Calculated properties

tetragonal ReAl (space group P4/nmm) by r²SCAN → volume 14.1 Å³/atom
hexagonal AcAuSb (space group P6_3/mmc) by r²SCAN → volume 29.3 Å³/atom
monoclinic Rh2ZrTe4 (space group C2/m) by r2SCAN+rVV10 → volume 24.5 Å³/atom
Ba2Pt2Cd (space group Immm) by PBE → volume 27.9 Å³/atom
triclinic TaNbO2N2 (space group P-1) by r2SCAN+rVV10 → volume 10.6 Å³/atom
orthorhombic Ni4Si3 (space group Immm) by r²SCAN → volume 11.0 Å³/atom
monoclinic Ti4W8B16H (space group Cm), ISPIN = 1 by r²SCAN → volume 9.3 Å³/atom
hexagonal LiZr2Te3 (space group P6_3/mmc) by r2SCAN+rVV10 → volume 24.4 Å³/atom
cubic CaNi2Ga (space group Fm-3m) by r²SCAN → volume 15.0 Å³/atom
Ni3AgGe (space group P-3) by r2SCAN+rVV10 → volume 12.2 Å³/atom
Hf2O (space group P-3m1) by r²SCAN → volume 15.3 Å³/atom
trigonal Cs2Ba6Pd (space group P-3m1) by r2SCAN+rVV10 → volume 65.2 Å³/atom